First-principles data

According to VASP (HSE06 on PBE+U geometries), Hg in Al12Ga20In4N36 has a PL emission energy of 2.16 eV and a coefficient of radiative electron capture of 0.230 10⁻¹³ cm³/s.